Relaxed structures from a DFT study of P on Nb's site at the 1/2⟨111⟩ screw dislocation in Nb (Im-3m)

They can include metastable forms and reference structures, such as a clean host or a free molecule. Learned potentials proposed many of the starting structures, and made any amorphous part.

The defect in the dipole's cell (Nb404P), relaxed in PBEsol with the first 222 atoms held:
405
Lattice="20.0833 -20.8592 1.4861 20.0833 20.8592 -1.4861 0 0 8.5031" pbc="T T T"
Nb 34.175 3.365 -0.151
Nb 6.013 5.881 -0.106
Nb 15.473 -1.025 0.122
Nb 30.237 1.029 0.224
Nb 10.142 3.651 0.221
Nb 30.234 5.734 0.209
Nb 27.484 -3.616 0.392
Nb 11.457 -8.085 0.644
Nb 11.462 -3.385 0.558
Nb 32.935 1.031 0.701
Nb 8.775 1.329 0.714
Nb 36.821 3.387 0.676
Nb 4.669 3.598 0.686
Nb 26.17 -1.316 1.019
Nb 18.139 -1.093 1.017
Nb 32.847 5.721 0.962
Nb 8.76 5.883 1.038
Nb 22.065 -3.538 1.114
Nb 18.024 -5.757 1.225
Nb 31.607 -1.334 1.165
Nb 7.447 -1.036 1.178
Nb 18.022 -15.104 1.255
Nb 22.016 -12.722 1.275
Nb 18.009 -10.43 1.293
Nb 22.019 -8.134 1.258
Nb 26.105 -5.878 1.344
Nb 14.088 -3.372 1.294
Nb 28.92 3.38 1.321
Nb 26.103 -10.428 1.428
Nb 14.072 -8.076 1.438
Nb 14.071 -12.788 1.451
Nb 35.56 1.017 1.526
Nb 3.401 1.272 1.47
Nb 10.148 -5.739 1.67
Nb 30.24 -3.655 1.658
Nb 10.145 -1.034 1.655
Nb 7.389 3.617 1.793
Nb 20.811 -1.182 1.946
Nb 31.551 3.379 1.945
Nb 20.809 -19.681 2.008
Nb 31.542 8.079 2.007
Nb 20.682 -5.812 2.14
Nb 24.762 -3.595 2.12
Nb 16.736 -3.391 2.119
Nb 28.871 -1.329 2.136
Nb 12.847 -1.041 2.131
Nb 20.678 -15.047 2.173
Nb 20.67 -10.429 2.211
Nb 16.691 -12.777 2.273
Nb 24.733 -12.705 2.3
Nb 24.736 -8.151 2.282
Nb 16.692 -8.084 2.259
Nb 12.761 -5.727 2.421
Nb 38.224 1.089 2.424
Nb 6.077 1.315 2.434
Nb 12.764 -10.432 2.472
Nb 28.852 -5.884 2.488
Nb 27.535 1.036 2.581
Nb 11.511 1.324 2.578
Nb 34.175 3.365 2.683
Nb 6.013 5.881 2.729
Nb 8.831 -3.384 2.768
Nb 23.49 -1.273 2.89
Nb 19.394 -3.457 3.008
Nb 15.473 -1.025 2.956
Nb 30.234 5.734 3.043
Nb 19.392 -17.403 3.054
Nb 19.336 -8.107 3.14
Nb 23.378 -5.862 3.127
Nb 30.237 1.029 3.058
Nb 10.142 3.651 3.055
Nb 15.39 -15.137 3.239
Nb 23.371 -14.994 3.162
Nb 19.334 -12.752 3.156
Nb 23.37 -10.428 3.205
Nb 15.388 -5.726 3.211
Nb 27.484 -3.616 3.227
Nb 15.38 -10.431 3.275
Nb 27.473 -12.699 3.39
Nb 27.478 -8.159 3.373
Nb 11.462 -3.385 3.392
Nb 11.457 -8.085 3.478
Nb 32.935 1.031 3.535
Nb 8.775 1.329 3.548
Nb 36.821 3.387 3.51
Nb 4.669 3.598 3.52
Nb 32.847 5.721 3.796
Nb 22.065 -3.538 3.949
Nb 26.17 -1.316 3.853
Nb 18.139 -1.093 3.851
Nb 8.76 5.883 3.872
Nb 22.059 -17.322 4
Nb 31.607 -1.334 3.999
Nb 7.447 -1.036 4.012
Nb 18.022 -15.104 4.089
Nb 22.016 -12.722 4.109
Nb 18.009 -10.43 4.128
Nb 22.019 -8.134 4.092
Nb 18.024 -5.757 4.059
Nb 14.088 -3.372 4.128
Nb 26.105 -5.878 4.179
Nb 28.92 3.38 4.155
Nb 14.071 -12.788 4.286
Nb 26.103 -10.428 4.262
Nb 14.072 -8.076 4.272
Nb 3.401 1.272 4.305
Nb 35.56 1.017 4.36
Nb 10.148 -5.739 4.504
Nb 30.24 -3.655 4.492
Nb 10.145 -1.034 4.489
Nb 7.389 3.617 4.627
Nb 20.809 -19.681 4.843
Nb 20.811 -1.182 4.78
Nb 31.551 3.379 4.78
Nb 31.542 8.079 4.841
Nb 20.678 -15.047 5.007
Nb 20.67 -10.429 5.046
Nb 20.682 -5.812 4.975
Nb 24.762 -3.596 4.954
Nb 16.736 -3.391 4.953
Nb 28.871 -1.329 4.97
Nb 12.847 -1.041 4.966
Nb 16.691 -12.777 5.107
Nb 24.733 -12.705 5.135
Nb 24.736 -8.151 5.116
Nb 16.692 -8.084 5.093
Nb 12.764 -10.432 5.306
Nb 28.852 -5.884 5.322
Nb 12.761 -5.727 5.255
Nb 38.224 1.089 5.258
Nb 6.077 1.315 5.268
Nb 27.535 1.036 5.416
Nb 11.511 1.324 5.412
Nb 34.175 3.365 5.518
Nb 8.831 -3.384 5.602
Nb 6.013 5.881 5.563
Nb 23.49 -1.273 5.725
Nb 19.394 -3.457 5.843
Nb 15.473 -1.025 5.79
Nb 19.392 -17.404 5.888
Nb 30.237 1.029 5.892
Nb 10.142 3.651 5.89
Nb 30.234 5.734 5.878
Nb 23.371 -14.994 5.996
Nb 19.334 -12.752 5.99
Nb 23.37 -10.427 6.039
Nb 19.336 -8.107 5.975
Nb 23.378 -5.862 5.961
Nb 15.388 -5.726 6.045
Nb 15.39 -15.137 6.073
Nb 15.38 -10.431 6.11
Nb 27.484 -3.616 6.061
Nb 27.473 -12.699 6.225
Nb 27.478 -8.159 6.207
Nb 11.462 -3.385 6.226
Nb 11.457 -8.085 6.313
Nb 36.821 3.387 6.344
Nb 32.935 1.031 6.37
Nb 8.775 1.329 6.382
Nb 4.669 3.598 6.355
Nb 32.847 5.721 6.63
Nb 26.17 -1.316 6.688
Nb 18.139 -1.093 6.686
Nb 8.76 5.883 6.706
Nb 22.059 -17.322 6.834
Nb 22.065 -3.538 6.783
Nb 31.607 -1.334 6.833
Nb 7.447 -1.036 6.847
Nb 18.022 -15.104 6.923
Nb 22.016 -12.722 6.943
Nb 22.019 -8.134 6.926
Nb 18.024 -5.757 6.894
Nb 18.009 -10.43 6.962
Nb 26.105 -5.878 7.013
Nb 14.088 -3.372 6.962
Nb 28.92 3.38 6.99
Nb 14.071 -12.788 7.12
Nb 26.103 -10.428 7.097
Nb 14.072 -8.075 7.106
Nb 3.401 1.272 7.139
Nb 35.56 1.017 7.195
Nb 10.148 -5.739 7.339
Nb 30.24 -3.655 7.327
Nb 10.145 -1.034 7.324
Nb 7.389 3.617 7.461
Nb 20.811 -1.182 7.614
Nb 31.551 3.379 7.614
Nb 20.809 -19.681 7.677
Nb 31.542 8.079 7.675
Nb 20.678 -15.047 7.841
Nb 20.682 -5.812 7.809
Nb 24.762 -3.595 7.789
Nb 16.736 -3.391 7.787
Nb 28.871 -1.329 7.804
Nb 12.847 -1.041 7.8
Nb 16.691 -12.777 7.942
Nb 20.67 -10.429 7.88
Nb 16.692 -8.084 7.927
Nb 24.733 -12.705 7.969
Nb 24.736 -8.151 7.951
Nb 12.764 -10.432 8.14
Nb 12.761 -5.727 8.089
Nb 38.224 1.089 8.092
Nb 6.077 1.315 8.103
Nb 28.852 -5.884 8.157
Nb 11.511 1.324 8.247
Nb 27.535 1.036 8.25
Nb 8.831 -3.384 8.437
Nb 23.49 -1.273 8.559
Nb 19.392 -17.403 8.723
Nb 19.394 -3.457 8.677
Nb 23.371 -14.994 8.831
Nb 19.334 -12.752 8.824
Nb 19.336 -8.107 8.809
Nb 23.378 -5.862 8.795
Nb 15.39 -15.137 8.907
Nb 15.38 -10.431 8.944
Nb 23.37 -10.427 8.874
Nb 15.388 -5.726 8.88
Nb 27.478 -8.159 9.042
Nb 27.473 -12.699 9.059
Nb 22.059 -17.322 9.669
Nb 20.986 17.391 -1.179
Nb 11.533 10.427 -0.664
Nb 27.609 10.428 -0.588
Nb 23.659 8.089 -0.375
Nb 15.674 8.165 -0.399
Nb 15.675 12.683 -0.416
Nb 23.659 12.762 -0.39
Nb 19.703 5.841 -0.254
Nb 19.717 10.423 -0.296
Nb 19.708 15.009 -0.285
Nb 15.625 3.6 -0.235
Nb 19.572 1.183 -0.068
Nb 19.575 19.671 -0.131
Nb 10.152 8.156 0.203
Nb 36.983 -1.281 0.412
Nb 4.822 -1.024 0.35
Nb 26.294 8.077 0.444
Nb 14.277 10.424 0.435
Nb 26.294 12.778 0.43
Nb 14.288 5.882 0.538
Nb 26.291 3.37 0.584
Nb 22.357 5.747 0.644
Nb 18.387 8.175 0.644
Nb 22.346 10.424 0.586
Nb 18.387 12.676 0.627
Nb 22.358 15.103 0.615
Nb 18.325 17.304 0.717
Nb 31.626 -5.89 0.842
Nb 18.318 3.548 0.767
Nb 7.529 -5.728 0.918
Nb 22.242 1.091 0.86
Nb 14.214 1.314 0.862
Nb 35.719 -3.611 1.2
Nb 3.558 -3.397 1.196
Nb 28.92 8.079 1.238
Nb 12.913 8.16 1.334
Nb 12.917 12.69 1.318
Nb 12.899 3.614 1.489
Nb 24.983 5.728 1.498
Nb 17.032 10.426 1.512
Nb 24.97 10.426 1.452
Nb 24.981 15.126 1.47
Nb 17.018 5.888 1.597
Nb 21.021 8.15 1.587
Nb 21.023 12.7 1.571
Nb 17.024 14.963 1.564
Nb 10.144 -10.432 1.685
Nb 30.238 -8.161 1.671
Nb 20.985 3.462 1.701
Nb 20.988 17.389 1.655
Nb 24.907 1.023 1.754
Nb 16.893 1.272 1.825
Nb 34.379 -5.893 1.99
Nb 6.205 -3.374 2.028
Nb 11.535 5.883 2.225
Nb 11.533 10.426 2.177
Nb 27.612 10.428 2.241
Nb 34.307 -1.323 2.281
Nb 2.158 -1.097 2.288
Nb 27.616 5.725 2.293
Nb 15.659 8.155 2.428
P 19.632 10.426 2.45
Nb 15.661 12.693 2.411
Nb 23.665 12.759 2.436
Nb 28.859 -10.431 2.531
Nb 23.664 8.091 2.45
Nb 19.699 15.023 2.54
Nb 23.641 3.393 2.593
Nb 15.621 3.594 2.593
Nb 19.695 5.827 2.571
Nb 8.836 -8.083 2.709
Nb 19.573 19.671 2.705
Nb 19.57 1.183 2.767
Nb 32.995 -3.624 2.923
Nb 10.151 8.156 3.037
Nb 36.983 -1.279 3.246
Nb 4.822 -1.025 3.185
Nb 26.3 8.077 3.277
Nb 14.308 10.424 3.273
Nb 26.3 12.778 3.264
Nb 26.291 3.372 3.417
Nb 14.285 5.876 3.372
Nb 18.386 8.157 3.439
Nb 22.307 10.423 3.396
Nb 18.386 12.693 3.423
Nb 22.343 15.072 3.444
Nb 22.342 5.776 3.473
Nb 18.313 3.543 3.602
Nb 18.32 17.309 3.551
Nb 31.626 -5.89 3.676
Nb 22.24 1.092 3.694
Nb 14.213 1.313 3.697
Nb 7.53 -5.729 3.752
Nb 35.715 -3.605 4.028
Nb 3.558 -3.399 4.037
Nb 28.922 8.08 4.071
Nb 12.917 8.158 4.17
Nb 12.92 12.691 4.153
Nb 12.899 3.612 4.324
Nb 24.981 5.733 4.333
Nb 17.056 10.425 4.312
Nb 25.006 10.426 4.276
Nb 24.98 15.119 4.305
Nb 16.997 5.851 4.433
Nb 21.032 8.115 4.395
Nb 21.032 12.731 4.378
Nb 17.003 14.998 4.4
Nb 10.148 -10.432 4.52
Nb 30.238 -8.161 4.505
Nb 20.984 3.466 4.536
Nb 20.987 17.385 4.49
Nb 24.907 1.025 4.589
Nb 16.893 1.271 4.659
Nb 34.375 -5.888 4.823
Nb 6.205 -3.375 4.862
Nb 11.537 10.426 5.007
Nb 34.306 -1.321 5.117
Nb 2.156 -1.098 5.121
Nb 27.616 5.727 5.127
Nb 11.535 5.881 5.06
Nb 27.61 10.428 5.08
Nb 19.713 10.425 5.25
Nb 15.679 12.69 5.237
Nb 23.669 8.103 5.277
Nb 15.677 8.157 5.253
Nb 23.668 12.748 5.263
Nb 28.859 -10.43 5.366
Nb 23.642 3.393 5.424
Nb 15.621 3.595 5.434
Nb 19.69 5.833 5.4
Nb 19.694 15.016 5.368
Nb 8.838 -8.084 5.543
Nb 19.573 19.672 5.539
Nb 19.57 1.182 5.602
Nb 32.995 -3.622 5.758
Nb 10.153 8.157 5.87
Nb 4.821 -1.027 6.019
Nb 36.982 -1.279 6.08
Nb 26.301 8.072 6.113
Nb 14.296 10.424 6.111
Nb 26.302 12.783 6.099
Nb 14.283 5.882 6.208
Nb 22.341 10.424 6.248
Nb 26.291 3.372 6.251
Nb 22.352 5.761 6.317
Nb 18.38 8.154 6.292
Nb 18.381 12.695 6.277
Nb 22.354 15.089 6.288
Nb 18.319 3.544 6.438
Nb 18.326 17.307 6.387
Nb 31.626 -5.888 6.512
Nb 22.241 1.091 6.527
Nb 14.213 1.312 6.532
Nb 7.53 -5.731 6.586
Nb 35.715 -3.606 6.868
Nb 3.559 -3.399 6.867
Nb 28.922 8.081 6.908
Nb 12.916 8.158 7.002
Nb 12.92 12.693 6.986
Nb 24.993 10.426 7.106
Nb 24.984 15.122 7.138
Nb 12.902 3.614 7.16
Nb 24.985 5.731 7.166
Nb 21.032 8.127 7.229
Nb 17.044 10.425 7.159
Nb 21.033 12.72 7.214
Nb 17.017 14.979 7.228
Nb 30.24 -8.162 7.339
Nb 17.011 5.87 7.262
Nb 10.149 -10.432 7.353
Nb 24.908 1.022 7.424
Nb 20.983 3.46 7.37
Nb 16.893 1.274 7.495
Nb 34.374 -5.893 7.659
Nb 6.204 -3.375 7.696
Nb 11.534 5.883 7.893
Nb 34.306 -1.321 7.951
Nb 2.158 -1.097 7.955
Nb 27.614 5.725 7.962
Nb 28.857 -10.431 8.199
Nb 23.642 3.391 8.256
Nb 8.838 -8.084 8.379
Nb 32.997 -3.624 8.594

The defect in the perfect supercell (Nb215P), relaxed in PBEsol with the first 36 atoms held:
216
Lattice="21.3781 0 -0.9448 12.0252 20.8283 0 0 0 8.5031" pbc="T T T"
Nb 8.017 9.257 0
Nb 12.025 11.571 0
Nb 24.05 13.886 0
Nb 20.042 16.2 0
Nb 10.689 9.257 0.945
Nb 6.681 11.571 0.945
Nb 18.706 13.886 0.945
Nb 22.714 16.2 0.945
Nb 9.353 6.943 1.89
Nb 9.353 11.571 1.89
Nb 21.378 13.886 1.89
Nb 21.378 18.514 1.89
Nb 8.017 9.257 2.834
Nb 12.025 11.571 2.834
Nb 24.05 13.886 2.834
Nb 20.042 16.2 2.834
Nb 10.689 9.257 3.779
Nb 6.681 11.571 3.779
Nb 18.706 13.886 3.779
Nb 22.714 16.2 3.779
Nb 9.353 6.943 4.724
Nb 9.353 11.571 4.724
Nb 21.378 13.886 4.724
Nb 21.378 18.514 4.724
Nb 8.017 9.257 5.669
Nb 12.025 11.571 5.669
Nb 24.05 13.886 5.669
Nb 20.042 16.2 5.669
Nb 10.689 9.257 6.614
Nb 6.681 11.571 6.614
Nb 18.706 13.886 6.614
Nb 22.714 16.2 6.614
Nb 9.353 6.943 7.558
Nb 9.353 11.571 7.558
Nb 21.378 13.886 7.558
Nb 21.378 18.514 7.558
Nb 21.357 0.038 -0.926
Nb 8.014 0.001 0.001
Nb 16.052 0.011 0.001
Nb 3.976 2.315 0.013
Nb 12.031 2.314 0.003
P 20.046 2.312 0.009
Nb 8.012 4.628 0.002
Nb 16.053 4.617 0
Nb 24.033 4.618 0
Nb 12.03 6.938 0.001
Nb 20.043 6.922 0.002
Nb 16.038 9.251 -0.001
Nb 24.047 9.254 0
Nb 20.043 11.565 0.001
Nb 8.019 13.888 0.003
Nb 16.032 13.885 -0.002
Nb 12.027 16.209 -0.003
Nb 28.062 16.203 0.001
Nb 16.024 18.52 -0.002
Nb 24.057 18.518 0.001
Nb 32.068 18.534 0
Nb 2.655 0.01 0.947
Nb 10.694 0.001 0.943
Nb 18.725 0.036 0.935
Nb 6.676 2.315 0.942
Nb 14.731 2.313 0.932
Nb 22.674 2.312 0.929
Nb 10.693 4.627 0.944
Nb 18.729 4.59 0.928
Nb 6.675 6.939 0.945
Nb 14.708 6.936 0.948
Nb 22.698 6.915 0.933
Nb 18.705 9.247 0.949
Nb 14.699 11.571 0.947
Nb 22.712 11.569 0.942
Nb 10.688 13.892 0.945
Nb 26.724 13.887 0.947
Nb 14.693 16.205 0.947
Nb 30.731 16.208 0.949
Nb 18.701 18.518 0.945
Nb 26.732 18.518 0.949
Nb 5.338 0.006 1.893
Nb 13.377 0.004 1.888
Nb 21.359 0.031 1.875
Nb 9.356 2.315 1.889
Nb 17.407 2.314 1.877
Nb 5.337 4.623 1.892
Nb 13.377 4.622 1.887
Nb 21.361 4.596 1.873
Nb 17.369 6.945 1.9
Nb 25.375 6.934 1.886
Nb 21.374 9.244 1.886
Nb 5.342 9.254 1.887
Nb 13.365 9.256 1.89
Nb 17.37 11.569 1.891
Nb 25.384 11.569 1.887
Nb 13.358 13.889 1.887
Nb 17.366 16.203 1.889
Nb 25.388 16.201 1.891
Nb 13.345 18.543 1.877
Nb 29.392 18.506 1.902
Nb 8.019 0 2.834
Nb 16.064 0.007 2.828
Nb 4.016 2.315 2.844
Nb 12.036 2.314 2.83
Nb 20.042 2.316 2.784
Nb 8.016 4.629 2.835
Nb 16.066 4.616 2.827
Nb 24.028 4.608 2.827
Nb 12.032 6.941 2.836
Nb 20.037 6.913 2.827
Nb 16.036 9.252 2.839
Nb 24.045 9.25 2.828
Nb 20.04 11.567 2.836
Nb 8.017 13.888 2.837
Nb 16.032 13.89 2.835
Nb 12.021 16.214 2.831
Nb 28.06 16.203 2.841
Nb 16.023 18.524 2.832
Nb 24.057 18.516 2.836
Nb 32.06 18.542 2.826
Nb 2.65 0.02 3.772
Nb 10.694 0.001 3.776
Nb 18.72 0.022 3.791
Nb 6.679 2.314 3.783
Nb 14.709 2.312 3.779
Nb 22.687 2.314 3.788
Nb 10.692 4.628 3.776
Nb 18.721 4.604 3.788
Nb 6.676 6.94 3.779
Nb 14.704 6.934 3.783
Nb 22.709 6.936 3.772
Nb 18.709 9.249 3.783
Nb 14.697 11.573 3.78
Nb 22.713 11.568 3.775
Nb 10.688 13.891 3.779
Nb 26.722 13.885 3.781
Nb 14.693 16.209 3.774
Nb 18.702 18.518 3.78
Nb 26.728 18.52 3.786
Nb 5.336 0.002 4.729
Nb 13.371 0.001 4.721
Nb 21.364 0.023 4.718
Nb 9.353 2.315 4.724
Nb 17.398 2.313 4.719
Nb 5.335 4.628 4.727
Nb 13.371 4.627 4.72
Nb 21.365 4.605 4.716
Nb 17.377 6.934 4.728
Nb 25.381 6.937 4.718
Nb 21.374 9.25 4.719
Nb 5.342 9.255 4.72
Nb 13.364 9.255 4.727
Nb 17.371 11.567 4.729
Nb 25.387 11.572 4.723
Nb 13.36 13.889 4.72
Nb 9.357 16.206 4.729
Nb 17.367 16.202 4.722
Nb 25.389 16.202 4.728
Nb 13.355 18.523 4.721
Nb 29.4 18.52 4.732
Nb 8.014 0.001 5.671
Nb 16.057 0.02 5.679
Nb 3.998 2.317 5.67
Nb 12.027 2.315 5.666
Nb 20.043 2.312 5.727
Nb 8.013 4.628 5.671
Nb 16.058 4.607 5.678
Nb 24.021 4.622 5.678
Nb 12.029 6.939 5.668
Nb 20.05 6.914 5.679
Nb 16.038 9.248 5.674
Nb 24.049 9.254 5.663
Nb 20.043 11.566 5.669
Nb 8.018 13.889 5.672
Nb 16.034 13.883 5.668
Nb 12.022 16.208 5.665
Nb 28.064 16.206 5.675
Nb 16.027 18.522 5.665
Nb 24.055 18.518 5.669
Nb 32.073 18.542 5.678
Nb 2.642 0.012 6.622
Nb 10.689 0 6.613
Nb 18.723 0.029 6.631
Nb 6.671 2.315 6.618
Nb 14.693 2.314 6.605
Nb 22.679 2.314 6.628
Nb 10.688 4.629 6.613
Nb 18.725 4.6 6.627
Nb 6.674 6.941 6.612
Nb 14.709 6.932 6.617
Nb 22.716 6.95 6.603
Nb 18.71 9.242 6.618
Nb 14.7 11.566 6.614
Nb 22.714 11.569 6.611
Nb 10.691 13.89 6.613
Nb 26.725 13.888 6.617
Nb 14.696 16.204 6.61
Nb 30.735 16.212 6.618
Nb 18.7 18.516 6.612
Nb 26.734 18.524 6.618
Nb 13.363 18.511 7.548
Nb 5.33 0.006 7.561
Nb 13.369 0.006 7.557
Nb 9.35 2.314 7.558
Nb 17.416 2.316 7.577
Nb 5.33 4.625 7.561
Nb 13.368 4.623 7.556
Nb 21.36 4.59 7.571
Nb 17.387 6.913 7.573
Nb 25.378 6.94 7.555
Nb 21.379 9.248 7.555
Nb 5.343 9.256 7.557
Nb 13.365 9.253 7.559
Nb 17.374 11.567 7.561
Nb 25.385 11.57 7.556
Nb 13.361 13.887 7.557
Nb 17.366 16.201 7.558
Nb 25.389 16.203 7.561
Nb 29.412 18.541 7.571
